HSE06 gives ordered Na0.5Li0.5Mg2Ga0.5Al0.5Te4 (P-42m, tetragonal) a calculated Eg of 2.82 eV. HSE06 predicts that AuIn15O24 (C2) has a calculated Eg of 2.21 eV. r²SCAN+rVV10 gives Na6Bi2O (R-3, rhombohedral) a calculated Eg of 0.00 eV. HSE06 predicts that tantala (P63/mmc, hexagonal) has a calculated Eg of 4.37 eV. When Ta2O5 (phase not stated) is measured, the band gap is 4.0 eV (approximate). HSE06+D3 predicts that (NH4)7Cu(NH3)(IO4)8 (P1, triclinic) has a calculated Eg of 1.73 eV. r²SCAN+U gives CuVO2 (C2/m, monoclinic) a calculated Eg of 0.65 eV. HSE06 gives W3N4 (I-43d, cubic) a calculated Eg of 0.00 eV. HSE06 predicts that ordered Na0.5Li0.5ScTe2 (Cccm, orthorhombic) has a calculated Eg of 1.26 eV. HSE06 predicts that BaPuO3 (Pnma) has a calculated Eg of 2.81 eV. r²SCANh gives Ca4TiN4 (P-1) a calculated Eg of 2.53 eV. r²SCAN+rVV10 predicts that Ti2HSe (P4/nmm, tetragonal) has a calculated Eg of 0.00 eV. HSE06 predicts that Na6TlTe2 (P3m1, trigonal) has a calculated Eg of 0.29 eV.